Simulation summary

r2SCAN+rVV10 run on UCo₂Ni₂In [Pm] finished: formation energy = -0.06 eV per atom
GGA-PBEsol run on NaHfPO5 [C2/c] (remark: doubtful: two programs disagree under PBEsol) finished: formation energy = -2.75 eV per atom
r2SCAN+rVV10 run on Ba₄PtPd [C2/m] finished: formation energy = -0.54 eV per atom
PET-OMat-S (machine-learned potential) run on ordered MgZr₀.₅Hf₀.₅N₂ [P2/m] finished: formation energy = -1.48 eV per atom
GGA-PBEsol run on ordered Cd₀.₇₅Zn₀.₂₅Se₀.₆₂₅Te₀.₃₇₅ [P3m1] finished: formation energy = -0.48 eV per atom
LDA run on ordered K₀.₅Rb₀.₅CdSbCl₆ [C2] (remark: doubtful: it includes the strain energy of another functional's geometry) finished: formation energy = -1.50 eV per atom
GGA-PBEsol run on cobalt cyanamide (CoCN₂) [P6₃/mmc] finished: formation energy = 0.21 eV per atom
r²SCAN run on palladium monotelluride (PdTe) [Fm-3m] finished: formation energy = -0.29 eV per atom [observed: PdTe (kotulskite, P63/mmc): formation enthalpy -37.7 kJ/mol (298.15 K)]
r²SCAN run on CuNiSn₈ [C222] finished: formation energy = 0.06 eV per atom
WC run on CaLa₂MnO₆ [R-3] finished: formation energy = -3.07 eV per atom
LDA run on C₆HI₂N₃O₆ [C2] (remark: doubtful: it includes the strain energy of another functional's geometry) finished: formation energy = -0.20 eV per atom
optB88-vdW run on germanium(IV) selenide (GeSe₂) [P6₃/mmc] (remark: doubtful: it includes the strain energy of another functional's geometry) finished: formation energy = 0.06 eV per atom [observed: GeSe2 (phase not stated): formation enthalpy -90 kJ/mol (298 K)]
HSE06 run on ordered PbSn₀.₅Si₀.₅As₂ [I-42m] (remark: doubtful: it includes the strain energy of another functional's geometry) finished: formation energy = 0.14 eV per atom
GGA-PBEsol run on La₂SnN₂Se₂ [I4/mmm] finished: formation energy = -1.27 eV per atom
GGA-PBEsol run on Cu2ZnHfS4 [I-4] finished: formation energy = -0.80 eV per atom
MACE-MPA-0 (machine-learned potential) run on Y5SiSe4 [I4/m] finished: formation energy = -1.66 eV per atom